First-principles data

Q: What does PET-MAD-S 1.6 (machine-learned potential) give for Sc4N3F3 (C2)?
A: The bulk modulus is 131 GPa.

Q: What does GGA-PBE give for elemental rhodium?
A: The bulk modulus is 259 GPa.
Measurements on it find a bulk modulus of 282 GPa (fcc).

Q: What does Stillinger-Weber (force field) give for Hg5Se2Te3 (Cm)?
A: The bulk modulus is 46 GPa.

Q: What does PET-OMat-S (machine-learned potential) give for TaW2Re (F-43m)?
A: The bulk modulus is 283 GPa.